DFT results

Calculations on La2FeZnO6 (R-3) with AM05 yield a DOS within ~0.4 eV of E_F of 0.417 states/eV per atom, a spin polarization near E_F of -86.46 % and a maximum site-projected spin moment of 1.766 μB.
With r2SCAN+rVV10, we obtain for FePd3 (P63/mmc) a DOS within ~0.4 eV of E_F of 0.649 states/eV per atom, a spin polarization near E_F of -39.69 % and a maximum site-projected spin moment of 3.572 μB. In experiments on FePd3 (AuCu3 type, Pm-3m), the ordered moment is 2.73 μB (for Fe, literature value, atomic order possibly incomplete).
With r2SCAN+SOC, we obtain for TiWNb2C4 (R3m) a DOS within ~0.4 eV of E_F of 0.343 states/eV per atom.
With BEEF-vdW, we obtain for a neutral carbon-site vacancy (site 1 of 3) in ordered Zr0.25Ti1.75C (Pm) (36-atom cell) a DOS within ~0.4 eV of E_F of 0.749 states/eV per atom.
Calculations on a neutral molybdenum-site vacancy in MoNbTa4C3 (P3m1) (36-atom cell) with r2SCAN meta-GGA yield a DOS within ~0.4 eV of E_F of 0.353 states/eV per atom.
With HSE06 hybrid DFT, we obtain for MgYRh2SnSi (C2/m) a DOS within ~0.4 eV of E_F of 0.359 states/eV per atom.
With HSE06 hybrid DFT, we obtain for neutral silver on the palladium site in Ag3Pd (P63/mmc) (24-atom cell) a DOS within ~0.4 eV of E_F of 0.199 states/eV per atom.
Calculations on ZnCu2Zr2 (P4/mbm) with DFT-LDA yield a DOS within ~0.4 eV of E_F of 0.937 states/eV per atom.
With HSE06 hybrid DFT, we obtain for a neutral Sb-on-Cu antisite in Zr5CuSb3 (P63/mcm) (36-atom cell) a DOS within ~0.4 eV of E_F of 0.414 states/eV per atom.
Calculations on Ti4V2PdAu (Pm) with N12 yield a DOS within ~0.4 eV of E_F of 1.132 states/eV per atom.
With r2SCAN meta-GGA, we obtain for an iridium dopant on a rhodium site in Al2NiRhLa (Cmme) (1 in 6) a DOS within ~0.4 eV of E_F of 0.599 states/eV per atom.
Calculations on Al4Mo11Nb (Amm2) with AM05 yield a DOS within ~0.4 eV of E_F of 0.427 states/eV per atom.
With GGA-PBEsol, we obtain for a vanadium dopant on a ruthenium site (site 2 of 3) in Ru3Ca2O8 (P1) (1 in 6) a DOS within ~0.4 eV of E_F of 0.429 states/eV per atom, a spin polarization near E_F of -4.76 %, a cell spin magnetic moment of 0.969 μB and a maximum site-projected spin moment of 0.751 μB.
With r2SCAN+SOC, we obtain for a lithium dopant on a zinc site in Zn4Cu4Hf (I4/mmm) (1 in 12) a DOS within ~0.4 eV of E_F of 0.302 states/eV per atom.
Calculations on PdSi (P4/nmm) with r2SCAN meta-GGA yield a DOS within ~0.4 eV of E_F of 0.247 states/eV per atom.
With GGA-PBEsol, we obtain for a manganese dopant on a ruthenium site in FeRu2Ti3 (P4/mmm) (25% Mn) (remark: doubtful: the average over energy may be far from the value at the Fermi level itself, and can even change the other way) a DOS within ~0.4 eV of E_F of 0.481 states/eV per atom.
With r2SCAN meta-GGA, we obtain for Ba3CaRu2O9 (P-3m1) a DOS within ~0.4 eV of E_F of 0.607 states/eV per atom.
With r2SCAN meta-GGA, we obtain for a gold dopant on an iridium site (next to 12 Ir) in Ir7Cr (Fm-3m) (1 in 28) a DOS within ~0.4 eV of E_F of 0.761 states/eV per atom, a spin polarization near E_F of 17.28 % and a maximum site-projected spin moment of 2.721 μB.
Calculations on B substituting for N (site 2 of 5) in Zr3Ti5N8 (F222) (1 in 16) with HSE06 hybrid DFT yield a DOS within ~0.4 eV of E_F of 0.322 states/eV per atom.
With r2SCAN+SOC, we obtain for neutral gold on the platinum site (next to 8 Pd and 4 Pt) in AuPd4Pt3 (C2/m) (32-atom cell) a DOS within ~0.4 eV of E_F of 1.293 states/eV per atom.
With rMS-RPBEl, we obtain for V2Ti3C5 (C2/m) a DOS within ~0.4 eV of E_F of 0.336 states/eV per atom.
Calculations on a mercury dopant on a gallium site in GaZn3Ni3 (R-3m) (1 in 4) with GGA-PBEsol yield a DOS within ~0.4 eV of E_F of 0.442 states/eV per atom.
With SCAN, we obtain for Zr2Hf5C7 (I4/mmm) a DOS within ~0.4 eV of E_F of 0.131 states/eV per atom.
With TASK, we obtain for ordered CrSn1.5Si0.5 (C2) (remark: not the ground state) a DOS within ~0.4 eV of E_F of 0.489 states/eV per atom, a spin polarization near E_F of 15.56 % and a maximum site-projected spin moment of 3.610 μB.
Calculations on Hf2Si (P-62m) with r2SCAN+SOC yield a DOS within ~0.4 eV of E_F of 0.483 states/eV per atom.
Calculations on a manganese dopant on a cobalt site in CoY2MgC (P4/mmm) (1 in 6) with HSE06 hybrid DFT yield a DOS within ~0.4 eV of E_F of 0.379 states/eV per atom.
With AM05, we obtain for neutral boron on the arsenic site (site 1 of 2) in B3N2As (P3m1) (48-atom cell) a DOS within ~0.4 eV of E_F of 0.073 states/eV per atom.
Calculations on TiGa (P-1) with HSE06 hybrid DFT yield a DOS within ~0.4 eV of E_F of 0.552 states/eV per atom.
Calculations on Ni2CoB (P1) with HISS yield a DOS within ~0.4 eV of E_F of 0.202 states/eV per atom, a spin polarization near E_F of 4.77 % and a maximum site-projected spin moment of 2.235 μB.
Calculations on a neutral Hf-on-Sb antisite in Hf2CSb (P63/mmc) (32-atom cell) with MS0 yield a DOS within ~0.4 eV of E_F of 0.513 states/eV per atom.
With r2SCAN meta-GGA, we obtain for a nickel dopant on a rhodium site in RhNb3 (Pm-3n) (1 in 8) a DOS within ~0.4 eV of E_F of 0.857 states/eV per atom.
With DFT-LDA, we obtain for an iron dopant on a tantalum site (3-fold site) in AlTa4C3 MAX phase (12.5% Fe) a DOS within ~0.4 eV of E_F of 0.264 states/eV per atom.